θ-alumina, F atom occupying an O lattice site next to a F atom occupying an O lattice site (FO–FO), charge -1, spin 1/2, on the O site with 3 Al at a mean 1.83 Å and the O site with 3 Al at a mean 1.79 Å, about C1 symmetry, nucleus: F with 3 Al at 1.96 to 2.02 Å and 1 F at 2.14 Å, part of the defect, 1.98 Å from the atom with the most spin; DD-PBE0 on HSE06 geometries; isotropic ¹⁹F hyperfine coupling a 170 MHz; axial ¹⁹F hyperfine coupling b (A∥ = a + 2b) 23.0 MHz; net spin on the atom (in its Voronoi cell) 0.027 electrons
α-gallium nitride, In atom occupying a Ga lattice site next to a F interstitial defect (In_Ga–F_i), charge 0, spin 1/2, about C1 symmetry, nucleus: F with 2 Ga at 1.86 to 2.01 Å, part of the defect, 2.19 Å from the atom with the most spin; DD-PBE0 on HSE06 geometries (remark: this charge is never the stable one); isotropic ¹⁹F hyperfine coupling a 259 MHz; axial ¹⁹F hyperfine coupling b (A∥ = a + 2b) 137 MHz; net spin on the atom (in its Voronoi cell) 0.070 electrons
disilicon dinitride oxide (Cmc2_1), Al atom occupying a Si lattice site next to a F atom occupying an O lattice site (AlSi–FO), charge -1, spin 1/2, about C1 symmetry, nucleus: F with 1 Al at 1.84 Å and 1 Si at 1.93 Å, part of the defect, 1.93 Å from the atom with the most spin; DFT-HSE06 (remark: this charge is never the stable one; in a test radical the isotropic part was over 25% off the all-electron value); isotropic ¹⁹F hyperfine coupling a 923 MHz; axial ¹⁹F hyperfine coupling b (A∥ = a + 2b) 242 MHz
m-hafnium oxide, F atom occupying an O lattice site next to a Lu atom occupying a Hf lattice site (FO–LuHf), charge -1, spin 1/2, on the O site with 3 Hf at a mean 2.08 Å, about C1 symmetry, nucleus: F with 2 Hf at 2.16 to 2.22 Å, 1 Lu at 2.23 Å and 1 O at 2.48 Å, part of the defect, 2.16 Å from the atom with the most spin; PBEsol on HSE06 geometries (remark: in a test radical the isotropic part was over 25% off the all-electron value); isotropic ¹⁹F hyperfine coupling a 9.73 MHz; axial ¹⁹F hyperfine coupling b (A∥ = a + 2b) 5.84 MHz
α-quartz germanium dioxide (P3_121), Al atom occupying a Ge lattice site next to a F atom occupying an O lattice site (AlGe–FO), charge +1, spin 1/2, about C1 symmetry, nucleus: F with 1 Al at 1.77 Å and 1 Ge at 1.88 Å, part of the defect, 2.87 Å from the atom with the most spin; r²SCAN on HSE06 geometries (remark: HSE06, which gave the structure, may spread the hole too far; in a test radical the isotropic part was over 25% off the all-electron value); isotropic ¹⁹F hyperfine coupling a -10.2 MHz; axial ¹⁹F hyperfine coupling b (A∥ = a + 2b) 1.10 MHz
zircon-type hafnium silicate, F atom occupying an O lattice site next to a F atom occupying an O lattice site (FO–FO), charge +1, spin 1/2, about C2 symmetry, nucleus: F with 1 Si at 1.79 Å and 2 Hf at 2.22 to 2.35 Å, part of the defect, 1.79 Å from the atom with the most spin, mean of 2 alike; DFT-HSE06 (remark: this charge is never the stable one; in a test radical the isotropic part was over 25% off the all-electron value); isotropic ¹⁹F hyperfine coupling a 928 MHz; axial ¹⁹F hyperfine coupling b (A∥ = a + 2b) 150 MHz
ordered Hf0.5Zr0.5O2 (Pc), Al atom occupying a Zr lattice site next to a F atom occupying an O lattice site (AlZr–FO), polar orthorhombic phase, Hf and Zr in alternate (001) planes, charge -1, spin 1/2, on the O site with 1 Hf and 2 Zr at a mean 2.11 Å, about C1 symmetry, nucleus: F with 1 Al at 1.93 Å, 1 Hf at 2.42 Å and 1 Zr at 2.47 Å, part of the defect, 2.47 Å from the atom with the most spin; PBEsol on HSE06 geometries (remark: in a test radical the isotropic part was over 25% off the all-electron value); isotropic ¹⁹F hyperfine coupling a 141 MHz; axial ¹⁹F hyperfine coupling b (A∥ = a + 2b) 18.7 MHz
monoclinic zirconia, F atom occupying an O lattice site next to a F interstitial defect (F_O–F_i), charge +1, spin 1/2, on the O site with 3 Zr at a mean 2.09 Å, about C1 symmetry, nucleus: F with 1 O at 2.09 Å, 3 Zr at 2.18 to 2.63 Å and 1 F at 2.24 Å, part of the defect, 2.09 Å from the atom with the most spin; r²SCAN on HSE06 geometries (remark: in a test radical the isotropic part was over 25% off the all-electron value); isotropic ¹⁹F hyperfine coupling a 291 MHz; axial ¹⁹F hyperfine coupling b (A∥ = a + 2b) 274 MHz
4H-silicon carbide, vanadium atom occupying a Si lattice site next to a F interstitial defect, 4H polytype, charge -1, spin 1/2, on the hexagonal site of Si, about Cs symmetry, nucleus: F with 2 Si at 1.87 to 1.88 Å and 1 V at 1.89 Å, part of the defect, 1.89 Å from the atom with the most spin; DD-PBE0 on HSE06 geometries (remark: a mean over unlike nuclei or directions); isotropic ¹⁹F hyperfine coupling a -3.02 MHz; axial ¹⁹F hyperfine coupling b (A∥ = a + 2b) 8.34 MHz; net spin on the atom (in its Voronoi cell) 0.013 electrons